crystal & space group & system & theory & remark & result \\
\hline
BiMg$_{14}$Mn & P$\bar{6}$m2 & neutral Mn-on-Mg antisite defect (next to 12 Mg), 32 atoms per supercell & r2SCAN & - & mean outward displacement of first-shell atoms from the defect site -0.048 Å; maximum host-atom displacement Δr$_{max}$ 0.111 Å \\
HgCoC4N4Se4 & I-4 & - & LDA & - & maximum local spin moment 2.469 μB \\
Rh$_{5}$TiZn$_{2}$(100) slab & I4/mmm & thickness t = 5.9 Å & r2SCAN & - & surface energy per unit area 2.28 J m-2 \\
CoIr$_{3}$Ti$_{2}$ & Pmn2$_{1}$ & - & MACE-MPA-0 (machine-learned potential) & - & bulk modulus B$_{0}$ 245 GPa \\
Ti7Bi & I4/mmm & Sc substituting for Ti (next to 4 Bi and 8 Ti), 1 in 28 & r2SCAN & - & substitution energy -0.37 eV \\
Rh3Pt & I4/mmm & (100) surface, 9.5 Å film & r²SCAN+D3(BJ)-ATM & - & WF 5.24 eV \\
InSSeZr(11$\bar{2}$0) slab & R3m & thickness t = 7.2 Å & LDA & - & near-Fermi-level density of states (DOS, window half-width ≈ 0.2 eV) 0.411 states/eV per atom \\
C$_{2}$Ca-III & - & B atom occupying a C lattice site (5-fold site), 1/16 substitution & PET-OMat-S (machine-learned potential) & - & substitution energy 2.06 eV \\
As$_{4}$PSbSc$_{8}$Se$_{2}$ & C2/m & - & LDA & doubtful: it includes the strain energy of another functional's geometry & mixing enthalpy with respect to P2/m Sc$_{4}$As$_{2}$PSe and P2/m Sc$_{4}$As$_{2}$SbSe 10.05 meV atom⁻¹ \\
Sc6GeSe2S3 & C2/m & - & HSE06 & - & near-Fermi-level density of states (DOS, window half-width ≈ 0.4 eV) 0.360 states/eV per atom \\
CaNaP(110) slab & F$\bar{4}$3m & thickness t = 9.5 Å & HSE06 & - & calculated band gap E$_{g}$ 1.90 eV \\
Cd2HgZnTe4 & Pmm2 & - & HSE06 & - & calculated width of the largest electronic gap close to E$_{F}$ 1.206 eV; calculated HOMO-LUMO gap 1.206 eV \\
CrV$_{5}$(100) slab & Cmmm & thickness t = 10.4 Å & HSE06 & - & WF 4.77 eV \\
ScPtCu & I4mm & (100) surface, 8.4 Å film & HSE06 & - & near-Fermi-level density of states (DOS, window half-width ≈ 0.2 eV) 0.287 states/eV per atom \\
Sc4GaGeC2 & P-6m2 & (11-20) surface, 6.5 Å film & r²SCAN+SOC & - & WF 2.60 eV \\
KN$_{3}$(11$\bar{2}$0) slab & R$\bar{3}$m & thickness t = 8.3 Å & HSE06 & - & surface energy per unit area 0.16 J m-2 \\